At the r²SCAN level, Ga3Ni4Sr2 (space group Cmce) shows a V/N of 16.9 Å^3/atom. According to r²SCAN, Ir7Rh3 (space group C2/m) has a K_0 of 351 GPa.